{"compound": "(101) surface of α-cristobalite SiO2 with a single-silanol density of 4.9 nm⁻²", "system": "F atom (bonded to Si of the surface) of reacted ClF3 (split into ClF2HO (with OH from the slab, with no bond to the surface) and F (on Si)), coverage 0.61 per nm²", "method": "r2SCAN+rVV10", "remark": "other products may be lower", "r(F_ads–Si_surf) [Å]": 1.58, "height above the topmost non-hydrogen atom of the adsorbate-free surface [Å]": -0.3}
{"compound": "diamond cubic Si", "system": "defect pair of the fluorine interstitial and a silicon vacancy, charge +1, Cs symmetry", "method": "PBEsol at r2SCAN's lattice", "remark": "the structure may be metastable in r2SCAN", "d(F–Si) at the defect (64-atom host supercell, 1 k-point) [Å]": 1.679}